DFT results

a near-interface O dangling-bond defect backed by a single Si, for SiO₂ on Si(110) (5.7 Å into the amorphous SiO2 from interface 1, total charge 0, reaction: O-H → bare O + H on a nearby anion) was studied in HISS (remark: one path at one site in one model; not checked against measurements), where its energy barrier from the initial state to the transition state equals 2.73 eV, its reverse energy barrier equals 0.14 eV and its reaction energy ΔE_r (E_FS − E_IS) equals 2.59 eV.

a silicon dangling bond with back bonds to two oxygen atoms and one silicon atom near the interface of SiO₂ with Si₀.₇₅Ge₀.₂₅(110) strained to match the silicon lattice (1.4 Å into the amorphous SiO2 from interface 1, total charge 0, reaction: Si-F + H2O → Si-OH + HF) was studied in r2SCAN+rVV10 (remark: one path at one site in one model; an end point may not be fully relaxed; more than one step, with one saddle converged; the reactants have a lower arrangement; not checked against measurements), where its energy barrier from the initial state to the transition state equals 0.55 eV.

a regular Ge-Ge bond near the interface of GeO2 on Ge(001) (model 2) (0.0 Å into the Ge from interface 1, total charge 0, reaction: Ge-Ge + HF → Ge-F + H-Ge) was studied in hybrid DFT (HSE06) (remark: one path at one site in one model; may include a change elsewhere in the stack; not checked against measurements), where its energy barrier from the initial state to the transition state equals 1.94 eV.

Within DFT (r2SCAN), a C dangling bond (backed by three Si, a C adatom on the hollow site) near the interface of SiO2 on the polar faces of 4H-SiC (model 3) (0.5 Å into the amorphous SiO2 from interface 1, the Si face, (0001), of 4H-SiC against SiO2, total charge 0, reaction: C-H → H in one of that atom's back bonds) (remark: one path at one site in one model; the same calculation in HSE06 missed its lab check) is found to have an energy barrier from the initial state to the transition state of 3.91 eV, a reverse energy barrier of 0.19 eV and a reaction energy ΔE_r (E_FS − E_IS) of 3.73 eV.

a vacant O site near the interface of SiO₂ on both polar faces of GaN (1.1 Å into the amorphous SiO2 from interface 2, the N face, (000-1), of GaN against SiO2, total charge 0, reaction: Si-Si + HF → Si-F + H-Si) was studied in RPBE (remark: one path at one site in one model; more than one step, with one saddle converged; not checked against measurements), where its energy barrier from the initial state to the transition state equals 2.06 eV and its reverse energy barrier equals 1.56 eV.

Within LC-ωPBE, Si• with Ge, O and Si back bonds near the interface of HfO₂/SiO₂ on Si₀.₅Ge₀.₅(001) coherently strained to Si (0.4 Å into the Si0.5Ge0.5 from interface 4, the lower (001) face of Si0.5Ge0.5 against SiO2, total charge 0, reaction: among the atoms of Si• + HF, a step that breaks Hf-F and forms Si-F) (remark: one path at one site in one model; a more direct path may be much lower; the reactants have a lower arrangement; not checked against measurements) is found to have an energy barrier from the initial state to the transition state of 1.80 eV.

a regular In–O bond near the Al₂O₃/cation-terminated In₀.₅Ga₀.₅As(001) interface (0.5 Å into the amorphous Al2O3 from interface 1, the upper cation-terminated (001) face of In0.5Ga0.5As against Al2O3, total charge 0, reaction: among the atoms of In-O + HF, a step that breaks In-O and F-H and forms O-H) was studied in RPBE (remark: one path at one site in one model; a more direct path may be much lower; not checked against measurements), where its energy barrier from the initial state to the transition state equals 0.04 eV and its reverse energy barrier equals 1.14 eV.

an N DB with two Ga back bonds and one Al back bond near the Si₃N₄/Al₀.₂₅Ga₀.₇₅N interfaces on the polar faces (0.9 Å into the Al0.25Ga0.75N from interface 2, the N face, (000-1), of Al0.25Ga0.75N against Si3N4, total charge 0, reaction: N-H + H′2 → N-H′ + HH′) was studied in RPBE (remark: one path at one site in one model; not checked against measurements), where its energy barrier from the initial state to the transition state equals 2.05 eV, its reverse energy barrier equals 2.05 eV and its reaction energy ΔE_r (E_FS − E_IS) equals 0.00 eV.

Within r2SCAN+rVV10, vacant O site near the boundary between non-crystalline Hf₀.₅Zr₀.₅O₂ and non-crystalline SiO₂ (1.9 Å into the amorphous SiO2 from interface 1, total charge 0, reaction: Si-Si + H2 → Si-H + H-Si) (remark: one path at one site in one model; may include a change elsewhere in the stack; not checked against measurements) is found to have an energy barrier from the initial state to the transition state of 2.71 eV, a reverse energy barrier of 2.05 eV and a reaction energy ΔE_r (E_FS − E_IS) of 0.65 eV.

a threefold-coordinated Ge with a dangling bond, bonded to two Ge and one Si, near the interface of SiO₂ on strain-relaxed Si₀.₂₅Ge₀.₇₅(001) (0.5 Å into the Si0.25Ge0.75 from interface 2, total charge 0, reaction: Ge-H + HF → Ge-F + H2) was studied in hybrid DFT (HSE06) (remark: one path at one site in one model; not checked against measurements), where its energy barrier from the initial state to the transition state equals 1.70 eV.

near-interface trivalent silicon (two Si back bonds, one O back bond), HfO₂ on Si(001) (0.6 Å into the Si from interface 2, the lower (001) face of Si against HfO2, total charge 0, reaction: among the atoms of Si• + HF, a step that breaks Hf-F and O-Hf and forms Si-F) was studied in LC-ωPBE (remark: one path at one site in one model; a more direct path may be much lower; the reactants have a lower arrangement; not checked against measurements), where its energy barrier from the initial state to the transition state equals 0.60 eV.